Calculated properties

We ran r2SCAN+rVV10 on tetragonal Bi1 Mn3 Na3 P2 [P4/nmm, No. 129] and found that its ρ_calc is 4.49 g cm⁻³, its energy relative to competing phases is 36 meV per atom and its cohesive energy (E_coh) is 3.15 eV per atom.
We ran r2SCAN on Ti9N [P-31m] and found that its ρ_calc is 4.64 g cm⁻³, its cohesive energy (E_coh) is 5.10 eV per atom and its N(EF) is 0.81 per eV per atom.
We ran r2SCAN+rVV10 on trigonal S6 Sn1 Zr2 [P3̄1m, No. 162] and found that its ρ_calc is 3.93 g cm⁻³, its energy relative to competing phases is 62 meV per atom and its cohesive energy (E_coh) is 5.07 eV per atom.
When tetragonal Co1 Ga1 N2 [I4̄2d, No. 122] is calculated with r2SCAN, the ρ_calc is 5.91 g cm⁻³, the energy relative to competing phases is 242 meV per atom, the cohesive energy (E_coh) is 4.37 eV per atom and the N(EF) is 0.28 per eV per atom.
We ran r2SCAN+U on triclinic F9 K2 Ni2 [P1, No. 1] and found that its ρ_calc is 3.36 g cm⁻³ and its energy relative to competing phases is 110 meV per atom.
We ran r2SCAN on monoclinic Bi1 Pb1 Rh4 Sb2 [Pm, No. 6] (no spin) and found that its ρ_calc is 11.28 g cm⁻³, its cohesive energy (E_coh) is 4.37 eV per atom and its N(EF) is 0.419 per eV per atom.
When rhombohedral Hf1 Li1 N1 S1 [R3̄m, No. 166] is calculated with r2SCAN, the ρ_calc is 6.82 g cm⁻³, the energy relative to competing phases is 52 meV per atom and the cohesive energy (E_coh) is 5.68 eV per atom.
When rhombohedral C2 Ca1 [R3̄m, No. 166] is calculated with r2SCAN, the ρ_calc is 2.10 g cm⁻³ and the cohesive energy (E_coh) is 5.86 eV per atom. In the lab, C2 Ca1 (I4/mmm) shows a density of 2.22 g/cm³ (specific gravity).
When Pb(OH)2 [Pna21] is calculated with r2SCAN+rVV10, the ρ_calc is 6.58 g cm⁻³, the energy relative to competing phases is 30 meV per atom and the cohesive energy (E_coh) is 3.82 eV per atom. As measured, Pb(OH)2 (phase not stated) has a density of 5.69 g/cm³.
We ran PBE on orthorhombic Ir1 P1 S1 [Pmn2₁, No. 31] and found that its ρ_calc is 8.91 g cm⁻³, its energy relative to competing phases is 43 meV per atom and its cohesive energy (E_coh) is 5.34 eV per atom. Experiment gives Ir1 P1 S1 (pyrite type) a density of 9.4 g/cm³ (298 K, X-ray density).
When hexagonal Ga1 Ni1 U1 [P6̄2m, No. 189] is calculated with r2SCAN, the ρ_calc is 11.70 g cm⁻³, the energy relative to competing phases is -34 meV per atom, the cohesive energy (E_coh) is 4.72 eV per atom and the N(EF) is 0.51 per eV per atom. Experimentally, it has a density of 11.6 g/cm³ (300 K).
We ran PBE on Fe2Hf3Ta2O13 [Cm] and found that its ρ_calc is 7.42 g cm⁻³, its energy relative to competing phases is 73 meV per atom and its cohesive energy (E_coh) is 7.00 eV per atom.